free pair of neutral cobalt and xenon atoms, putative electronic ground state / scalar-relativistic r²SCAN / E(HOMO) at a distance of 1.3 Å: -5.03 eV / E(HOMO) at a distance of 1.4 Å: -5.13 eV / E(HOMO) at a distance of 1.5 Å: -4.73 eV / E(HOMO) at a distance of 1.6 Å: -4.41 eV / E(HOMO) at a distance of 1.8 Å: -3.99 eV / E(HOMO) at a distance of 2 Å: -3.91 eV
an isolated pair of neutral La and Tl atoms, lowest electronic state found / scalar-relativistic r²SCAN / E(HOMO) at a distance of 1.5 Å: -3.48 eV / E(HOMO) at a distance of 1.6 Å: -3.39 eV / E(HOMO) at a distance of 1.8 Å: -3.17 eV / E(HOMO) at a distance of 2 Å: -2.98 eV / E(HOMO) at a distance of 2.2 Å: -2.84 eV / E(HOMO) at a distance of 2.4 Å: -3.31 eV